InGaZnO₄ (amorphous, quench rate = 270 K/ps), O atom (bonded to 1 In, 1 Ga and 1 Zn; 3.52 Å from the defect) at an O vacancy holding one H (charge +1; as H on metal; the missing O was bonded to 1 In, 1 Ga and 2 Zn; nearest metals Ga at 1.9 Å, Zn at 2.4 Å, Zn at 2.5 Å, In at 2.8 Å and Ga at 3.3 Å) / HSE06 on r2SCAN geometries (remark: such values missed their lab check; a learned potential made the glass) / oxygen-17 quadrupolar coupling C_Q: -4.90 MHz